Computed values

| Crystal | Symmetry | Theory | Cell volume per atom [A^3/atom] |
|---|---|---|---|
| MgSi | Cmcm | r2SCAN | 18 |